crystal	space group	method	result
TaFeRuGa	F-43m	r2SCAN	DOS-weighted average phonon frequency ω_av 197 cm^-1; Debye temperature from the mean phonon frequency 379 K; widest gap in the phonon density of states 0 cm^-1; vibrational energy at 0 K 36.7 meV/atom; specific heat at constant volume at 298 K 0.226 J/(g K)
Ag3NSeO3	R3c	r2SCAN	average phonon frequency of the Ag atoms 89 cm^-1; average phonon frequency of the N atoms 523 cm^-1; average phonon frequency of the Se atoms 307 cm^-1; average phonon frequency of the O atoms 408 cm^-1